Computed values

We ran rev-vdW-DF2 on CH3C(C)CHC(C)CH(ads) on Ru(0001) and found that its shortest C–Ru bond length between adsorbate and surface is 1.96 Å and its longest carbon-carbon bond length in the adsorbate is 1.51 Å.
We ran r2SCAN+rVV10 on Ir_6 on clean MgO(100) (most stable flat-lying geometry) and found that its minimum Ir–Ir distance within the cluster is 2.33 Å, its shortest distance to a surface O atom is 2.04 Å, its qB(cluster) is -0.71 e, its ms of the cluster (Hirshfeld, net) is 0.0 μ_B and its binding energy of the cluster to the surface, relative to the free cluster in the same frozen geometry (positive if bound) is 4.37 eV.
When the first transition state in the aqueous cleavage of the Si-N bond of Si(OH)3-N(SiH3)2 (a cluster model of silicon nitride) by acid hydrolysis with H3O⁺ (3 further explicit waters, etchant at 1 mol/L, associative path; at this point: Si-O forms) is calculated with B3LYP-D4/C-PCM, the Si-N bond distance (bond to the leaving group) is 1.875 Å, the magnitude of the imaginary frequency ν‡ is 100 cm-1, the interatomic distance r(Si-O) for the developing bond is 2.431 Å and the angle between the incoming and leaving groups at the reaction center is 175 degrees.
We ran r2SCAN-D4//ωB97X-D3(BJ) on the gas-phase dissociative ionization e⁻ + BMe(PH3) → BMe⁺ + PH3 + 2 e⁻ (remark: not checked against measurements; a ground state's spin is unsure) and found that its Eth (thermochemical, 0 K) is 9.19 eV.
We ran r2SCAN+rVV10 on the reaction H(surface) + 1/2 Br2(g) → Br(surface) + 1/2 H2(g) on Si(110), H-capped at every top Si atom, with Br in place of 2.4 H per nm² (A = 1.25 nm² per surface cell) (remark: this method missed its lab check on metals) and found that its coverage-averaged reaction energy, 0 → this coverage is -1.41 eV.
When the aqueous oxidation of the Si-Si bond of SiH2(OH)-SiH2BH3⁻ (a cluster model of boron-doped silicon) by H2O2 (multistep oxidation in 1 M etchant with 3 extra explicit solvent waters) is calculated with ωB97M-V/C-PCM//B3LYP-D4 (remark: this method missed its lab check), the overall free-energy barrier ΔG‡ (25 °C, largest climb from the reactants or any earlier minimum) is 122.5 kJ/mol and the log10 k (Eyring, per bond, k in s⁻¹, 25 °C, 1 M etchant) is -8.7.
When polar orthorhombic (Pca21) HfO2 with Gd on 6.25% of the cation sites, Ti on 3.12% of the cation sites and compensating vacancies on 1.56% of the O sites (stress-free, one quasi-random Hf29Gd2TiO63 cell, uniform polarization reversal through the tetragonal structure) is calculated with r2SCAN+rVV10 (remark: the tetragonal structure is distorted), the anion switching displacement relative to the cations (mean) is 0.531 Å and the effective charge of an anion over its travel is -1.95 e.
We ran one-shot HSE06 on r2SCAN+rVV10 orbitals and geometries on a free-standing (0001) film of 4 cation layers cut from hexagonal (P-3m1) La2O3 (Miller indices referred to a 3.9 × 3.9 × 6.1 Å cell, 2×2 surface cell, 7 H2O adsorbed per 53 Å² cell on each surface) (remark: not checked against measurements; the film left that phase as it relaxed, and what it became depends on the search; the phase may yet survive in DFT; some molecules are loosely bound and turn easily; sensitive to the arrangement of H; the k-mesh can miss a band edge) and found that its ionisation energy (mean of both faces) is 6.04 eV, its electron affinity referenced to the mean vacuum level of the two surfaces is 0.72 eV and its calculated band gap Eg (counting any surface states) is 5.32 eV.
We ran r2SCAN meta-GGA on a Ga atom (bonded to 4 O at 1.79 to 1.95 Å) in a-In–Ga–Zn–O with cation ratio In:Ga:Zn = 3:1:2 (no defects, quench #4) (remark: such values missed their lab check; a learned potential made the glass) and found that its gallium-71 quadrupolar coupling C_Q is 24.2 MHz and its EFG asymmetry parameter η is 0.59.
We ran r2SCAN meta-GGA on tetragonal (P42/nmc) HfO2 with Gd on 6.25% of the cation sites and compensating vacancies on 1.56% of the O sites (clamped to the polar phase's (111) plane at +2% biaxial strain, in its own lowest orientation, one quasi-random Hf30Gd2O63 cell) (remark: not checked against measurements; the tetragonal cell is distorted, and is tetragonal only on average) and found that its mean optical dielectric constant is 4.63.
When the hexagonal stacking band of 4 layers on (111) in InAs in F-43m (interface pair recurring every 56 Å) is calculated with HSE06 on r2SCAN geometries (remark: not checked against measurements; the cell has little or no gap; a shift away from the gap comes only from the repetition), the calculated decrease in band gap is -0.006 eV, the valence-band offset relative to the perfect crystal (positive when the edge is higher) is 0.012 eV and the ΔEc relative to the perfect crystal (positive = higher in energy) is 0.018 eV.
When the reaction H2O(g) → O(surface) + H2(g) on O adsorbed on clean Cu(100), coverage 3.9 nm⁻² (A = 1.01 nm² per surface cell) is calculated with rev-vdW-DF2//r2SCAN+rVV10 (remark: r2SCAN+rVV10 missed its lab check), the coverage-averaged reaction energy, 0 → this coverage is 0.37 eV.
When an In atom (bonded to 5 O; 3.99 Å from the defect) at interstitial H (charge -1; as H on metal; nearest metals Zn at 1.7 Å, Zn at 1.8 Å, Zn at 2.4 Å, Zn at 2.6 Å and Zn at 2.6 Å) in a-In–Ga–Zn–O with cation ratio In:Ga:Zn = 1:1:4 is calculated with r2SCAN meta-GGA (remark: such values missed their lab check, which had only other elements; a learned potential made the glass; usually not the lowest form at this charge), the quadrupole coupling constant C_Q of ¹¹⁵In is -199 MHz and the EFG asymmetry parameter η is 0.83.
We ran r2SCAN+rVV10 on a surface Ni atom (bonded to H, 6 Al and 3 Ni, and to Se of the adsorbate; 0.1 Å below the adsorbate-free surface's top heavy atom; one of 2 alike) beside reacted H2Se (split into Se (on Al and Ni) and 2 × H (on Ni)) on clean NiAl(110) (coverage 1.08 × 10¹⁴ cm⁻²) (remark: other products may be lower) and found that its r(Ni-H) is 1.66 Å, its min. Ni-Al bond distance is 2.36 Å, its largest bonded Ni–Al distance is 2.64 Å, its minimum Ni–Ni bond length is 2.60 Å, its longest Ni-Ni bond distance is 2.83 Å and its length of the Ni-Se bond to the adsorbed species is 2.41 Å.
When the isolated neutral F–Cl diatomic system (minimum-energy electronic state among those found) is calculated with scalar-relativistic r2SCAN, the E_HOMO at R = 0.35 Å is -2.60 eV, the E_HOMO at R = 0.4 Å is -4.01 eV, the E_HOMO at R = 0.45 Å is -4.13 eV, the E_HOMO at R = 0.5 Å is -4.86 eV, the E_HOMO at R = 0.6 Å is -5.36 eV and the E_HOMO at R = 0.7 Å is -4.69 eV.
When substitutional fluorine on the nitrogen site in Si2CN4 in Aea2 (at the 8b Wyckoff position with 1 C nearest neighbours, average distance 1.21 Å) is calculated with DD-RSH-CAM (remark: the carriers may be the host's own; a charge may not be stable), the (2+/0) thermodynamic transition level above the valence band edge is 0.58 eV and the (2+/0) thermodynamic transition level below the conduction band edge is 6.89 eV.
When As on Zr's site in HfZrO4 in P21 (an ordered alloy, with the pure elements as reservoirs) is calculated with rev-vdW-DF2 with HSE06 band edges (remark: not checked against measurements), the formation energy with the Fermi level at midgap is 7.50 eV and the stable charge state q at midgap EF is -1 e.
When SiMe2(NMe2)2 adsorbed on bare α-quartz SiO2(0001), closed by siloxane bridges (coverage 0.70 per nm², intact) is calculated with HSE06-D3//r2SCAN+rVV10 (remark: not checked against measurements), the adsorption energy (negative if bound) is -0.59 eV.
When rutile-type TiO2 with 1 substitutional Al on the Ti sublattice and 1 interstitial H per 8-formula-unit cell ((110) film at a biaxial strain of +2%, lowest-energy atomic arrangement found, space group P1, ideal rutile basis with a ≤ b) is calculated with DFT (PBEsol) (remark: not checked against measurements), the a-axis lattice constant is 4.557 Å, the b is 4.652 Å, the length of lattice vector c is 2.994 Å, the volume per f.u. is 31.73 Å3 and the max(abs(α − 90°), abs(β − 90°), abs(γ − 90°)) is 1.0 degrees.
When a Zn atom (bonded to 3 O and 1 H; to 4 O without the defect; 1.97 Å from the defect) at an O vacancy holding two H (charge +2; as one H on metal and a hydroxyl; the missing O was bonded to 1 In and 3 Zn; nearest metals Zn at 1.9 Å, In at 1.9 Å, Zn at 2.0 Å, Zn at 3.1 Å and Zn at 3.2 Å) in a-InGaZnO4 (low density, 4.75 g/cc) is calculated with r2SCAN meta-GGA (remark: not checked against measurements; a learned potential made the glass; without the cell's charged background, about 0.2 eV higher per unit of positive charge; with the core hole its sign may differ), the ΔEB(Zn 1s, initial state) with respect to the pristine-film Zn average is 1.00 eV and the initial-state chemical shift of the Zn 1s XPS binding energy from the same atom's defect-free value is 0.79 eV.
When MeSO3H adsorbed on bare TiN(100) (coverage 0.86 per nm², intact) is calculated with r2SCAN+rVV10 (remark: this method missed its lab check; at best metastable, as a reacted form is lower in r2SCAN+rVV10), the adsorption energy (negative if bound) is -0.97 eV.
We ran r2SCAN meta-GGA on polar orthorhombic (Pca21) Hf0.5Zr0.5O2 with Ti on 3.12% of the cation sites (stress-free, one quasi-random Zr16Hf15TiO64 cell, single domain, axis 1 the long one and 3 along the polarization as counted from fluorite) (remark: not checked against measurements) and found that its piezo coefficient d33 is -2.0 pm/V, its piezo coefficient d31 is -5.9 pm/V, its piezo coefficient d32 is -2.6 pm/V, its piezo coefficient d15 is -5.5 pm/V, its piezo coefficient d24 is 7.2 pm/V and its clamped-film piezoelectric coefficient d33,f along c is -4.20 pm/V.
When AlY2Ge3 in Pnma (r²SCAN meta-GGA geometry, axes labelled c, a, b from longest to shortest) is calculated with HSE06 + Boltzmann transport with a constant mean free path (remark: not checked against measurements), the [ρ(B) − ρ(0)]/ρ(0) (orbital, B ⊥ J, mean of three axes, Bλ = 100 T nm) is 2.5 %, the [ρ(B) − ρ(0)]/ρ(0) (orbital, B ⊥ J, mean of three axes, Bλ = 1000 T nm) is 47 %, the longitudinal orbital MR ratio [ρ(B) − ρ(0)]/ρ(0) at Bℓ = 100 T nm, three-axis mean is 1.2 % and the longitudinal orbital MR ratio [ρ(B) − ρ(0)]/ρ(0) at Bℓ = 1000 T nm, three-axis mean is 21 %.
When an O atom (bonded to 3 In and 1 Zn; 3.44 Å from the defect) at interstitial H (charge -1; as H on metal; nearest metals In at 1.7 Å, In at 2.1 Å, In at 3.1 Å, In at 3.5 Å and Ga at 4.0 Å) in a-In–Ga–Zn–O with cation ratio In:Ga:Zn = 3:1:1 is calculated with HSE06 on r2SCAN geometries (remark: such values missed their lab check; a learned potential made the glass; usually not the lowest form at this charge; includes a lasting rearrangement of the glass), the oxygen-17 quadrupolar coupling C_Q is 2.04 MHz.